Q: What does r2SCAN meta-GGA give for eta-Ti3N2?
A: The density is 5.11 g/cm³, the energy above competing phases is 11 meV/atom, the cohesive energy is 6.38 eV/atom and the states at Fermi level is 0.35 per eV per atom.

Task: estimate the derived from a search for surface states (r²SCAN) result for chalcopyrite Ga0.5Al0.5N (remark: may differ on a face or cut of like energy).
Answer: share of the crystal's semilocal gap that the face keeps 80 %

Task: estimate the r²SCAN+rVV10 result for CaHg3Cd3O6(OH)Cl (Cm).
Answer: net moment 0.00 μB per atom

Q: What does the study of doping limits (r²SCAN+rVV10, against HSE06's band edges) give for Cs4Mg3GeI12 (R-3m)?
A: The n-type doping limit below the conduction-band bottom is 1.44 eV.

Task: estimate the HSE06 hybrid DFT result for Sr4As2O (I4/mmm).
Answer: calculated least direct gap 1.91 eV and calculated band gap with spin-orbit coupling 1.76 eV

Task: estimate the r2SCAN meta-GGA result for Pd11Ag24Te (Cm).
Answer: energy of formation -0.07 eV per atom

Task: estimate the r²SCANh result for CaZn15S16 (P3m1).
Answer: density 3.94 g/cm³

Q: What does r²SCAN+rVV10 give for CsIn4As3Se2 (P42/mmc)?
A: The energy of the cheapest swap of two unlike atoms is 2.93 eV.

Task: estimate the DD-RSH-CAM with spin-orbit coupling result for BaCaBe4N4 (P4/nbm).
Answer: calculated band gap 3.40 eV

Q: What does r2SCAN meta-GGA give for WRu (C2/m)?
A: The energy of formation is 0.15 eV per atom.

Q: What does r2SCAN meta-GGA give for CaCd2F6 (P-3m1)?
A: The energy of formation is -3.08 eV per atom.

Task: estimate the r2SCAN meta-GGA result for a (001) slab of NbAlSb (P4/nmm) (remark: on (001), nearest to Nb).
Answer: barrier to splitting gaseous H2 in r2SCAN 1.29 eV and transition-state energy for splitting H2 in r2SCAN 1.29 eV

Q: What does r2SCAN meta-GGA give for KNaB2Te2O10 (Pna21)?
A: The energy of formation is -1.77 eV per atom.

Task: estimate the r2SCAN meta-GGA result for YFe2Si2 (I4/mmm).
Answer: volume 15.6 Å³ per atom

Q: What does r²SCAN+U give for AgIn5V6O24 (P-1)?
A: The shear modulus is 42 GPa and the Young's modulus is 108 GPa.

In experiments on Cu2V2O7 (β (ziesite), C2/c), the density is 3.86 g/cm³ (measured specific gravity, synthetic).
Task: estimate the r²SCAN+U+rVV10 result for copper divanadate (Cu2V2O7) (Cmcm).
Answer: density 4.00 g/cm³ and energy above competing phases 54 meV/atom